DFT results

PET-OMat-S (machine-learned potential) run on Ba2LiAuAs2 (space group P-6m2), (10-10) plane strained biaxially by -1% (remark: without LO-TO splitting) finished: highest zone-center phonon = 340 cm-1